Computed values

Crystal, Case, Theory, Remark, Energy of formation [eV/atom]
Ga1 Se1 Te1 Tl1, 2D sheet, PBE+D3, doubtful: it includes the strain energy of another functional's geometry, -0.17